{"compound": "Cu4Ca2SiGe", "space_group": "No. 164", "system": "zinc-for-copper substitution (next to 3 Cu and 3 Si), site fraction 1/16", "method": "r2SCAN", "density of states within about 0.4 eV of the Fermi energy [states/eV per atom]": 0.345}
{"compound": "NiCuIn4 intermetallic", "space_group": "No. 123", "method": "PET-OMat-S (machine-learned potential)", "VRH shear modulus G [GPa]": 28.18, "isotropic Young's modulus in the Voigt–Reuss–Hill (VRH) scheme [GPa]": 73.29, "single-crystal elastic constant C11 [GPa]": 99.14, "single-crystal elastic constant C12 [GPa]": 45.96, "single-crystal elastic constant C13 [GPa]": 40.55, "single-crystal elastic constant C33 [GPa]": 99.07}
{"compound": "(100) BiPO4 surface", "space_group": "No. 63", "system": "10.5 Å thick film", "method": "r2SCAN", "ionization potential [eV]": 7.61}
{"compound": "indium gallium antimonide In4Ga3Sb7", "space_group": "No. 146", "system": "neutral antimony monovacancy (site 1 of 3), simulation box of 28 atoms", "method": "r2SCAN+D3(BJ)", "remark": "doubtful", "total spin moment m_s of the cell [Bohr magnetons]": 0.250, "max. atomic spin moment m_s [Bohr magnetons]": 0.040}
{"compound": "Ge3C2", "space_group": "Imm2", "system": "(110) surface, 11.4 Å film", "method": "r2SCAN", "γ_surf [J/m²]": 1.71}
{"compound": "Ga5In2As6Sb", "space_group": "No. 44", "system": "neutral arsenic monovacancy (site 6 of 6), 28-atom cell, μ_i = μ_i(pure element)", "method": "SOGGA", "remark": "doubtful: it includes the strain energy of another functional's geometry", "defect formation enthalpy ΔH_f [eV]": 2.58}
{"compound": "lanthanum cadmium oxide La3CdO4", "space_group": "No. 221", "method": "LAK", "density of states within about 0.4 eV of the Fermi energy [states/eV per atom]": 0.376}
{"compound": "ZrRuRhGa intermetallic", "space_group": "No. 216", "system": "hafnium-for-zirconium substitution, site fraction 1/8", "method": "r2SCAN", "lattice parameter a [Å]": 6.261, "average nearest-neighbor distance at the 8-coordinate dopant site [Å]": 2.702, "change in average atomic volume [%]": -0.185}
{"compound": "lanthanum yttrium nitride LaY5N6", "space_group": "No. 12", "system": "scandium-for-yttrium substitution (site 2 of 3), site fraction 1/20", "method": "PBE0-1/3", "theoretical largest E_g near the Fermi energy [eV]": 2.283, "theoretical energy separation between the highest filled and lowest empty states [eV]": 2.283}
{"compound": "AuCuInSn3 intermetallic", "space_group": "No. 156", "system": "bismuth-for-tin substitution (site 4 of 6), site fraction 1/18", "method": "HSE06", "density of states within about 0.4 eV of the Fermi energy [states/eV per atom]": 0.334}
{"compound": "Y3AgAl3Ge2", "space_group": "P31m", "method": "r2SCAN", "lattice parameter a [Å]": 7.033, "unit cell dimension c [Å]": 4.278}
{"compound": "Ta2MoPd intermetallic", "space_group": "No. 123", "system": "tungsten-for-molybdenum substitution, site fraction 1/8", "method": "r2SCAN+rVV10", "remark": "doubtful: it includes the strain energy of another functional's geometry", "energy of substitution [eV]": 0.26}
{"compound": "Mg2Ga2Al3", "space_group": "C2/m", "system": "(100) surface, 4.7 Å film", "method": "PBEsol", "density of states within about 0.2 eV of the Fermi energy [states/eV per atom]": 0.407}
{"compound": "YGa5Al intermetallic", "space_group": "No. 123", "system": "calcium-for-yttrium substitution, 16.7% Ca doping", "method": "r2SCAN", "remark": "doubtful: the k-mesh, or the interpolation on it, may be too coarse", "lattice parameter a [Å]": 4.467, "unit cell dimension c [Å]": 6.799}
{"compound": "R-Nb2O5", "lab value": "Nb2O5 (orthorhombic, Pbam): band gap = 3.5 eV", "method": "r2SCAN+D3(BJ)", "theoretical min. direct gap [eV]": 3.459}
{"compound": "magnesium lead sulfide MgPb2S3", "space_group": "No. 164", "system": "(10-10) slab, 13.8 Å thick film", "method": "HISS", "electron affinity (EA) [eV]": 3.54}